{"formula": "N2H4 on the bare (10-10) surface of wurtzite ZnO", "case": "adsorbed as the whole molecule, 0.75 per square nanometre", "xc": "r²SCAN+rVV10", "d_min(N_ads-Zn_surf) [Å]": 2.13, "shortest H···O hydrogen-bond distance (adsorbate N-H donor) [Å]": 1.82, "largest Δd(N-N) on adsorption [Å]": 0.043, "largest change in d(N–H) from the free to the adsorbed molecule [Å]": 0.031}